Simulation summary

With PBEsol+D3(BJ), we obtain for BTeF (Amm2) (remark: doubtful: it relaxed to a cell whose proportions differ from the given one's by over 8%) an average electron effective mass of 0.47 m₀.
With r²SCAN, we obtain for Lu2ScSn3O6 (C2/m, no. 12) a DOS near EF (about ±0.4 eV) of 0.121 states/eV per atom.
Calculations on Y6Ge3Se2S (C2/m, no. 12) with OFR2 yield a mean atomic volume of 24 Å3/atom.
Calculations on ordered MoSi0.5Ge0.5 (Amm2, no. 38) with optB88-vdW (remark: doubtful) yield a mean Fermi velocity ⟨vF⟩ of 3.512 10⁵ m/s.
Calculations on MoGa (Cmcm) with r2SCAN+rVV10 yield a formation energy per atom of 0.0 eV/atom.
With r²SCAN, we obtain for SrAg2Al (R3m) (on the lattice of SrAg2Zn) a resistivity–mean free path product in the basal plane of 9.620 10⁻¹⁶ Ω m² and a (ρλ)_c of 44.24 10⁻¹⁶ Ω m².
Calculations on La3Se2SF3 (R32) (on the lattice of Y3Se2SF3) with r²SCAN yield a static dielectric constant ε0 of 14.
With HSE, we obtain for Hf2TiPt9 (P-3m1, no. 164) a DOS near EF (about ±0.4 eV) of 0.280 states/eV per atom, a highest Γ-point phonon frequency of the simulation cell of 196.4 cm⁻¹ and an energy of mixing ΔE_mix (reference states: TiPt3 and HfPt3, both in space group Pm-3m) of 8.821 meV/atom.
With GGA-PBEsol, we obtain for MgHfSiO5 (C2/c) a mean atomic volume of 13 Å3/atom.
Calculations on Hf2CrMn3 (R-3m, no. 166) (+0.75% [1-100] uniaxial strain) with r²SCAN (remark: doubtful) yield a mean atomic volume of 16 Å3/atom.
With r²SCAN, we obtain for half-Heusler titanium cobalt antimonide (biaxial ε∥ = +1.5%, (001) plane) a calculated minimum direct energy gap of 1.865 eV.
Calculations on MgAgAs-type TiPtGe (+0.75% [110] uniaxial strain) with evGW@r2SCAN yield a calculated minimum direct energy gap of 2.352 eV.
Calculations on magnesium germanium diarsenide (MgGeAs2) (Pna2_1, no. 33) with GGA-PBEsol yield a direction-averaged hole mass mh (harmonic mean) of 0.178 m₀, a polycrystalline shear modulus in the Voigt-Reuss-Hill approximation of 24.24 GPa, a modulus of elasticity (Hill average) of 63.61 GPa, a Poisson's ratio from the Hill-averaged bulk and shear moduli of 0.312 and a polycrystalline P-wave velocity of 4.621 km/s.
With PET-OMat-S+D3(BJ) (machine-learned potential), we obtain for Cd3InAlS6 (R3m, no. 160) a mean atomic volume of 23 Å3/atom.
Calculations on Sc6TaNbO2 (Fm-3m) with HSE yield a formation energy per atom of -1.1 eV/atom.
Calculations on SrMg3Ag2 (P6/mmm, no. 191) with GGA-PBEsol yield a formation energy per atom of -0.2 eV/atom.
Calculations on ZrPt2Ag (I4/mmm, no. 139) with r²SCAN yield a mass density of 14.56 g/cm^3, a mean nearest-neighbour (NN) spacing of 2.859 Å, a length of lattice vector a of 4.114 Å, a c lattice constant of 7.940 Å and a mean distance d_avg of the 12 nearest atoms from the Zr site of 2.875 Å.
With PET-OMat-S (machine-learned potential), we obtain for Ti8In (I4/mmm, no. 139) a polycrystalline shear modulus in the Voigt-Reuss-Hill approximation of 38.47 GPa, a modulus of elasticity (Hill average) of 102.2 GPa, a c11 of 158.4 GPa, a c12 of 62.65 GPa, a c13 of 85.02 GPa and a c33 of 116.2 GPa.
Calculations on CsRbLiRhBr6 (P3m1) with B3PW91 yield a calculated band-gap energy of 3.3 eV.
Calculations on Li2InI3 (P-4m2, no. 115) (external pressure of 4 GPa) with r²SCAN yield a mean atomic volume of 29 Å3/atom.
Calculations on InGeTe2 (R-3m, no. 166) (+1% [1-100] uniaxial strain) with r²SCAN (remark: without LO-TO splitting) yield a top zone-centre optical mode of 144 cm⁻¹.
Calculations on HfZrTiS6 (Cm, no. 8) (+2.4% [010] uniaxial strain) with r2SCAN+D3(BJ) yield a mean atomic volume of 22 Å3/atom.
With GGA-PBEsol, we obtain for K2HgSe (Fm-3m, no. 225) a calculated minimum direct energy gap of 1.784 eV.
With r²SCAN, we obtain for BaCaNi (P2_1/m, no. 11) a length of lattice vector a of 6.169 Å, a lattice parameter b of 4.180 Å, a c lattice constant of 8.405 Å, a mass density of 3.679 g/cm^3, a mean nearest-neighbour (NN) spacing of 2.806 Å and a conventional unit cell angle β of 100.4 deg.